Calculated properties

| Formula | System | Functional | Result |
|---|---|---|---|
| H/Ge(110) surface, H-covered everywhere but the reaction site | reaction Si3H8(g) → Si2H5* + SiH3* (dissociative adsorption) at two bonded surface atoms (bare Ge and bare Ge), 1.36 nm² surface cell | r2SCAN+rVV10 | length of the new Si-Ge bond in the product (shorter of two) 2.39 Å; length of the new Si-Ge bond in the product (longer of two) 2.40 Å |
| otherwise H-covered Si(001)-2×1 | reaction Si2H5* + H* → SiH2* + SiH4(g) (elimination from an adsorbed fragment; the group's SiH3 leaves with the other site's H, and its Si atom bonds to that site) at the two atoms of one dimer (Ge-Si2H5 and Ge-H), 2.36 nm² cell | r2SCAN+rVV10 | length of the new Si-Ge bond in the product 2.34 Å |